Simulation summary

r2SCAN predicts that a Zn atom (bonded to 4 O; 2.46 Å from the defect) at interstitial H (charge +1; as a hydroxyl; nearest metals Zn at 2.5 Å, Zn at 2.5 Å, Ga at 2.7 Å, Zn at 2.9 Å and Zn at 3.3 Å) in amorphous Ga-Zn oxide (Ga:Zn = 1:5) (remark: such values missed their lab check; a learned potential made the glass) has a quadrupole coupling C_Q of ⁶⁷Zn of -14.1 MHz and a field-gradient asymmetry η of 0.19.
r2SCAN-D4/SMD//B3LYP-D4 gives the NH3-assisted Si(NH2)F2-N(SiH3)2 + H2O reaction (aqueous Si–N cleavage, silicon nitride cluster model) (3 further explicit waters, etchant at 1 mol/L, associative path) (remark: this method missed its lab check) a Gibbs energy of the fourth transition state relative to the separated reactants (Si-O forms, 25 °C) of -2.9 kJ/mol, a Gibbs energy of the fourth intermediate relative to the separated reactants (adduct, 25 °C) of -30.8 kJ/mol, a Gibbs energy of the fifth intermediate relative to the separated reactants (adduct, 25 °C) of -43.4 kJ/mol, a Gibbs energy of the sixth transition state relative to the separated reactants (H transfer, 25 °C) of -21.4 kJ/mol, a Gibbs energy of the sixth intermediate relative to the separated reactants (adduct, 25 °C) of -23.4 kJ/mol and a Gibbs energy of the seventh transition state relative to the separated reactants (Si-N breaks, 25 °C) of -14.6 kJ/mol.